Formula & Space group & Case & Method & Remark & Formation energy [eV per atom] \\
\hline
cubic Nb$_6$IrAu & Pm$\bar{3}$ & superlattice with a 1 + 1 repeat & vdW-DF-cx & doubtful: it includes the strain energy of another functional's geometry & -0.26 \\
orthorhombic WSiGe & Pmmn & superlattice with a 2 + 2 repeat & DFT-PBE & - & -0.12 \\
Fe2CoNiB4 & Pm & 1 + 1 superlattice & DFT (r2SCAN) & doubtful: it includes the strain energy of another functional's geometry & -0.24 \\
tetragonal TiWAl$_2$Co$_2$ & P$\bar{4}$m2 & superlattice with a 2 + 2 repeat & DFT-PBEsol & doubtful: it includes the strain energy of another functional's geometry & -0.24 \\
trigonal HgPbMg$_2$Se$_4$ & P3m1 & superlattice with a 3 + 3 repeat & DFT-PBEsol & - & -0.70 \\
monoclinic RuPtNi$_2$Si$_4$ & Pm & superlattice with a 1 + 1 repeat & PET-OMat-S (machine-learned potential) & - & -0.55 \\
orthorhombic PdFeCoNi & Pmmm & - & DFT-PBEsol & doubtful: it includes the strain energy of another functional's geometry & 0.00 \\
trigonal ordered In$_{0.5}$Ga$_{0.5}$Sb & P3m1 & superlattice with a 2 + 2 repeat & SCAN & doubtful: it includes the strain energy of another functional's geometry & -0.13 \\